First-principles data

| formula | space group | method | formation energy from the elements [eV per atom] |
|---|---|---|---|
| KNaNbO6V | No. 47 | DFT (PBE) | -2.31 |